Computed values

At the r2SCAN with spin–orbit coupling level, Fe1 Ge2 Zr1 (P4/nmm) shows a magnetic anisotropy energy density of -0.54 MJ/m³ and an E_MCA of -0.23 meV per magnetic atom.

At the r2SCAN with spin–orbit coupling level, Ba1 Fe1 K1 O3 (Cmce) shows a magnetic anisotropy energy density of 0.037 MJ/m³ and an E_MCA of 0.025 meV per magnetic atom.

According to r2SCAN with spin–orbit coupling, Fe4 Sc1 Sn6 (I-42m) has a magnetic anisotropy energy density of -0.84 MJ/m³ and an E_MCA of -0.29 meV per magnetic atom.

At the r2SCAN with spin–orbit coupling level, Al1 C2 Cr3 (P63/mmc) shows a magnetic anisotropy energy density of -0.24 MJ/m³ and an E_MCA of -0.032 meV per magnetic atom.

According to r2SCAN with spin–orbit coupling, Fe6 Ga1 (R-3m) has a magnetic anisotropy energy density of -0.071 MJ/m³ and an E_MCA of -0.0061 meV per magnetic atom.

According to r2SCAN with spin–orbit coupling, Ag4 Au5 Mn1 (P4/mmm) has a magnetic anisotropy energy density of -2.34 MJ/m³ and an E_MCA of -2.5 meV per magnetic atom.

According to r2SCAN with spin–orbit coupling, ScTiV2O6 (R3) has a magnetic anisotropy energy density of -0.20 MJ/m³ and an E_MCA of -0.066 meV per magnetic atom.

According to r2SCAN with spin–orbit coupling, gadolinium disilicate (C2/m) has a magnetic anisotropy energy density of 0.48 MJ/m³ and an E_MCA of 0.22 meV per magnetic atom.

At the r2SCAN with spin–orbit coupling level, RhPd9Cu2 (P4/mmm) shows a magnetic anisotropy energy density of 0.076 MJ/m³ and an E_MCA of 0.082 meV per magnetic atom.

At the r2SCAN with spin–orbit coupling level, Ni8 Pd1 (I4/mmm) shows a magnetic anisotropy energy density of 0.15 MJ/m³, an E_MCA of 0.012 meV per magnetic atom, an anisotropy field of 0.53 T, a dimensionless magnetic hardness (κ) of 0.61 and a theoretical maximum energy product of 105 kJ/m³.

According to r2SCAN with spin–orbit coupling, Cu2 Mn1 Ni1 (I4/mmm) has a magnetic anisotropy energy density of -0.17 MJ/m³ and an E_MCA of -0.050 meV per magnetic atom.

According to r2SCAN with spin–orbit coupling, NbFe4Pt5 (P4/mmm) has a magnetic anisotropy energy density of 6.44 MJ/m³ and an E_MCA of 1.4 meV per magnetic atom.

At the r2SCAN with spin–orbit coupling level, D019 Co3Pt shows a magnetic anisotropy energy density of -2.82 MJ/m³ and an E_MCA of -0.28 meV per magnetic atom. When it is measured, the magnetic anisotropy constant is 2 MJ/m³ (hcp, uniaxial Ku, rounded to one digit).

According to r2SCAN with spin–orbit coupling, Cr1 Cu2 Rh5 (I4/mmm) has a magnetic anisotropy energy density of -0.15 MJ/m³ and an E_MCA of -0.099 meV per magnetic atom.

According to r2SCAN with spin–orbit coupling, MnIr5 (Amm2) has a magnetic anisotropy energy density of 2.50 MJ/m³ and an E_MCA of 1.3 meV per magnetic atom.

At the r2SCAN with spin–orbit coupling level, Co1 Pd6 V1 (P4/mmm) shows a magnetic anisotropy energy density of -0.15 MJ/m³ and an E_MCA of -0.055 meV per magnetic atom.

At the r2SCAN with spin–orbit coupling level, Fe1 Ni2 (C2/m) shows a magnetic anisotropy energy density of 0.17 MJ/m³, an E_MCA of 0.012 meV per magnetic atom, an anisotropy field of 0.28 T, a dimensionless magnetic hardness (κ) of 0.30 and a theoretical maximum energy product of 283 kJ/m³.

At the r2SCAN with spin–orbit coupling level, As2 Fe1 Ru1 Sr1 (I-4m2) shows a magnetic anisotropy energy density of 0.40 MJ/m³ and an E_MCA of 0.25 meV per magnetic atom.

According to r2SCAN with spin–orbit coupling, Fe2 Zr3 (P4/mmm) has a magnetic anisotropy energy density of 0.086 MJ/m³ and an E_MCA of 0.024 meV per magnetic atom.

According to r2SCAN with spin–orbit coupling, Al7 Co16 Zr6 (Fm-3m) has a magnetic anisotropy energy density of -0.21 MJ/m³ and an E_MCA of -0.032 meV per magnetic atom.

At the r2SCAN with spin–orbit coupling level, F6 Ge2 Mn1 (P21/c) shows a magnetic anisotropy energy density of 0.013 MJ/m³ and an E_MCA of 0.012 meV per magnetic atom.

According to r2SCAN with spin–orbit coupling, Co1 Sn1 Zr1 (P-62m) has a magnetic anisotropy energy density of -0.098 MJ/m³ and an E_MCA of -0.048 meV per magnetic atom.

At the r2SCAN with spin–orbit coupling level, Ni15 Pt1 Zn4 (P4/mmm) shows a magnetic anisotropy energy density of 0.21 MJ/m³ and an E_MCA of 0.020 meV per magnetic atom.

According to r2SCAN with spin–orbit coupling, V2O2(OH)3 (Cm) has a magnetic anisotropy energy density of 0.025 MJ/m³ and an E_MCA of 0.0067 meV per magnetic atom.